1. Sr3Rh4Ga2 (C2/m): r2SCAN nearest-neighbour Rh–Ga distance 2.50 Å, nearest-neighbour Sr–Rh distance 3.07 Å
2. tetragonal Zr<sub>5</sub>CuIn<sub>4</sub> (P4/mmm, #123): r2SCAN average volume per atom 20.9 Å^3/atom
3. monoclinic Y<sub>2</sub>Mn<sub>4</sub>Ga<sub>3</sub>C<sub>3</sub> (C2, #5): r2SCAN mean Y Bader volume 14.0 Å³, mean Mn Bader volume 10.9 Å³, mean Ga Bader volume 19.1 Å³, mean C Bader volume 11.6 Å³
4. monoclinic KInGa<sub>2</sub>I<sub>4</sub> (P2/m, #10): r²SCAN+rVV10 effective mass of electrons in the [101] direction 0.22 m_0, m<sub>e</sub>* along b 0.24 m_0, effective mass of electrons in the [10−1] direction 0.78 m_0
5. monoclinic La<sub>12</sub>Co<sub>5</sub>Rh (C2/m, #12): r²SCAN+rVV10 bare plasma frequency ω<sub>pl</sub> 2.72 eV, root-mean-square Fermi velocity 2.98 ×10⁵ m/s, interconnect figure of merit ρλ 21.4 ×10⁻¹⁶ Ω m², smallest intraband plasma frequency 2.10 eV, maximum plasma frequency 2.99 eV, product of bulk resistivity and mean free path (ρ<sub>0λ</sub>) along the optimal axis 18.3 ×10⁻¹⁶ Ω m²
6. tetragonal Y<sub>2</sub>Ir<sub>5</sub>AlB<sub>2</sub> (P4/mbm, #127): r2SCAN perceptual lightness L* 76, a* -1, b* (CIELAB color) 1, C* (CIELAB color) 1
7. tetragonal La<sub>2</sub>Ni<sub>3</sub>AgSi<sub>4</sub> (P-4m2, #115): r2SCAN ε<sub>1</sub> at 633 nm 0.36, imaginary dielectric function ε<sub>2</sub>(633 nm) 14
8. MnRh6SiAs3 (P-6m2): r2SCAN bare plasma frequency ω<sub>pl</sub> 3.13 eV, root-mean-square Fermi velocity 3.74 ×10⁵ m/s, interconnect figure of merit ρλ 19.9 ×10⁻¹⁶ Ω m², smallest intraband plasma frequency 3.09 eV, maximum plasma frequency 3.15 eV, product of bulk resistivity and mean free path (ρ<sub>0λ</sub>) along the optimal axis 19.5 ×10⁻¹⁶ Ω m²
9. CsVO(PO4) (P212121): r²SCAN+U magnetic moment 0.12 μ_B/atom
10. La6Cu2Zn (Immm): r2SCAN smallest copper–copper separation d<sub>min</sub> 2.55 Å, nearest-neighbour La–Cu distance 2.94 Å, nearest-neighbour La–Zn distance 3.22 Å
11. CoGa2Al6 (Immm): r2SCAN elastic shear modulus 48.6 GPa, E 123 GPa, Poisson ratio 0.27, crystallographic density D<sub>x</sub> 3.92 g/cm³, bulk modulus 89.5 GPa, universal elastic anisotropy index 1.4
12. hexagonal YPdAs (P-62m, #189): r2SCAN average volume per atom 19.3 Å^3/atom